HSE06 gives technetium incorporated on the hafnium sublattice in baddeleyite-type HfO2 (charge -2, spin 1/2, about C1 symmetry, nucleus: Hf with 7 O at 2.03 to 2.27 Å, 3.13 Å from the atom with the most spin) (remark: hardly checked against measurements for such a metal; the isotropic part lacks core polarization) an isotropic hyperfine coupling constant of ¹⁷⁷Hf of 10.6 MHz and a ¹⁷⁷Hf dipolar HFC A_dip (A∥ = A_iso + 2A_dip) of -0.18 MHz.